At the r2SCAN+U level, rhombohedral La2ZnFeO6 (space group R-3, no. 148) shows a saturation magnetization of 0.39 T and a spin polarisation at the Fermi level of 100 %.
According to r²SCAN, tetragonal La2RuPdN (space group P4/mmm, no. 123) has a plasma frequency of 4.46 eV, an RMS Fermi velocity of 6.52 ×10⁵ m/s, a bulk resistivity × electron mean free path of 16.6 ×10⁻¹⁶ Ω m², a lowest free-carrier plasma energy of 3.48 eV, a plasma frequency along the direction where it is highest of 5.96 eV and a resistivity × MFP along the best axis of 9.83 ×10⁻¹⁶ Ω m².